Simulation summary

[HSE06 on r2SCAN+rVV10 geometries] a free-standing (010) film of 6 cation layers cut from polar orthorhombic (Pca21) Hf0.5Zr0.5O2, polar axis c, Hf and Zr in alternate planes, with 2 NH3 taken up on each face per 27 Å² cell (remark: not checked against measurements; the lowest empty level may be a vacuum state; sensitive to the arrangement of H; the k-mesh can miss a band edge): mean electron affinity of the two faces = 0.58 eV, theoretical bandgap (counting any surface states) = 4.67 eV